First-principles data

HSE06 predicts that KLiCuTaS4 (space group Ama2, orthorhombic) has a calculated band gap of 3.21 eV.
When ZnF2 (P42/mnm) is measured, the band gap is 7.0 eV. evGW0 gives tetragonal ZnF2 a calculated band gap of 8.68 eV.
HSE06 gives CsRbSc2O4 (space group Pc, monoclinic) a calculated band gap of 5.13 eV.
r2SCAN gives Ca2Hg3CdO6 (space group P-3m1, trigonal) a calculated band gap of 1.72 eV.